| Formula | Space group | System | Functional | Remark | Result |
|---|---|---|---|---|---|
| SrNi2Si(100) surface | Pmmn, #59 | t_film = 4.0 Å | LDA | - | calculated energy gap 0.00 eV |
| Ta2PtPd4 | C2/m, #12 | - | PET-OMAD-S (machine-learned potential) | - | average volume per atom 15.2 A^3/atom |
| TaNb7AsP7 | P2 | neutral Nb vacancy (site 1 of 5), 32-atom cell | HSE12s | - | density of states N(E) averaged over approximately EF ± 0.4 eV 0.315 states/eV per atom |
| YHOS(010) surface | P21/m, #11 | t_film = 7.7 Å | LDA | doubtful: it includes the strain energy of another functional's geometry | E_surf 0.95 J/m² |
| Mg3SSe2(100) surface | Immm, #71 | t_film = 3.8 Å | HSEsol | - | calculated energy gap 2.99 eV |
| RuIr5 | Cmmm | neutral Ir vacancy (site 1 of 3), 36-atom cell | PBEsol | - | density of states N(E) averaged over approximately EF ± 0.4 eV 0.950 states/eV per atom |
| VTa2NbC4 | R3m, #160 | neutral niobium-site vacancy, relative to the pure elements, supercell of 32 atoms | PET-OMat-S (machine-learned potential) | - | energy of formation 3.98 eV |
| CuAgNb2O6 | P21, #4 | - | r²SCAN | - | average volume per atom 11.6 A^3/atom |
| FeIr4ZnGa2 | P4/mmm, #123 | neutral nitrogen interstitial, 32-atom supercell | HSE06 | - | M_tot per cell 16.53 μ_B; max. atomic spin moment ms 3.635 μ_B |
| Zr5GaSn2 | C2/c, #15 | - | r²SCAN | - | density of states N(E) averaged over approximately EF ± 0.4 eV 0.884 states/eV per atom |
| Sc2Cr2CSi2(100) surface | C2/m, #12 | t_film = 12.7 Å | vdW-DF-cx | - | calculated energy gap 0.00 eV |
| NiPtO3 | R-3, #148 | - | r2SCAN+rVV10 | not the ground state | calculated widest DOS gap near the Fermi level EF 1.545 eV; calculated highest occupied to lowest unoccupied eigenvalue gap 1.545 eV |
| ErBi2O4I | P4/mmm, #123 | - | HSE06 | - | calculated widest DOS gap near the Fermi level EF 2.422 eV; calculated highest occupied to lowest unoccupied eigenvalue gap 2.422 eV; max. atomic spin moment ms 2.971 μ_B |
| 1T-HfTe2 | - | zirconium-on-hafnium substitution, 1 in every 9 substituted | r2SCAN+D3(BJ) | - | density of states N(E) averaged over approximately EF ± 0.4 eV 0.203 states/eV per atom |
| Ba2La4As3N2(101) surface | I4/mmm, #139 | t_film = 14.3 Å | vdW-DF3-opt2 | - | density of states N(E) averaged over approximately EF ± 0.2 eV 0.340 states/eV per atom |
| Rh3Pt4Pd | C2/m, #12 | ruthenium-on-rhodium substitution (next to 8 Pt and 4 Rh), 1 in every 12 substituted | r²SCAN | - | unit-cell edge length a 5.482 Å; b lattice parameter 5.478 Å; unit-cell parameter c 8.260 Å; average bond length at the dopant site (12 nearest neighbors) 2.717 Å; volumetric strain based on volume per atom -0.077 % |
| Ca2HfIr3 | P63/mmc, #194 | neutral calcium-site vacancy, relative to the pure elements, supercell of 36 atoms | HSE06 | doubtful: it includes the strain energy of another functional's geometry | energy of formation 2.07 eV |
| AlInBi4Se8 | P2/m, #10 | - | MACE-MPA-0 (machine-learned potential) | - | Voigt–Reuss–Hill shear modulus 13.08 GPa; Hill-averaged Young's modulus 33.06 GPa; maximum zone-centre vibrational frequency of the computational cell 251.8 1/cm; νH 0.264; longitudinal wave velocity of the polycrystalline aggregate 2.447 km s⁻¹; aggregate shear-wave velocity VS 1.387 km s⁻¹ |
| TaAu5(10-10) surface | P-62m, #189 | t_film = 8.5 Å | PBEsol | - | density of states N(E) averaged over approximately EF ± 0.2 eV 0.689 states/eV per atom |
| Sn5GeSe6 | C2/m | (010) surface, 6.2 Å film | BEEF-vdW | doubtful: it includes the strain energy of another functional's geometry | E_surf 0.45 J/m² |
| Mg4Pd3In | P4/mmm | neutral In-on-Pd antisite (site 1 of 3), 32-atom cell, from the pure elements | r²SCAN | - | energy of formation 1.31 eV |
| CsRbCd2P2(11-20) surface | P-3m1, #164 | t_film = 4.4 Å | mBEEF | - | electron affinity 1.11 eV |
| SnMoS3Se | C2/m | - | r²SCAN | - | density of states N(E) averaged over approximately EF ± 0.4 eV 0.403 states/eV per atom |
| ZrGe(001) surface | Pnma, #62 | t_film = 5.4 Å | LDA | doubtful: it includes the strain energy of another functional's geometry | E_surf 1.60 J/m² |